Computed values

At the HSE06-D3(BJ)//r2SCAN+rVV10 with a ωB97M-V cluster correction level, the etch step (*O)2Si(OH)2 + H2O(g) → (*O)Si(OH)3 + *OH (H2O breaking the Si-O back bond; once the site has reacted with 1 H2O) on hydroxylated α-cristobalite SiO₂(101) (4.9 OH/nm², single silanols) (1.63 nm² cell) (remark: r2SCAN+rVV10 missed its lab check on barriers; a higher saddle may lie on the way) shows an E_a (from the adsorbed state) of 1.52 eV, a TS energy relative to isolated reactants of 0.80 eV and an activation energy of the reverse reaction of 0.96 eV.
At the r2SCAN+rVV10 level, the etch step (*Si)(*SiH)2SiH + MeOH(g) → (*Si)(*SiH)2Si(OCH3) + H2(g) (MeOH replacing H) on slab of Si(110) whose top-layer atoms are each capped with one H (1.25 nm² cell) (remark: this method missed its lab check on barriers) shows an E_a (from the adsorbed state) of 1.53 eV, a TS energy relative to isolated reactants of 1.31 eV, a reverse activation energy relative to the adsorbed products of 2.04 eV and an overall reaction barrier, taken as the greatest climb from any state to a later one on the energy profile including desorption of 1.53 eV.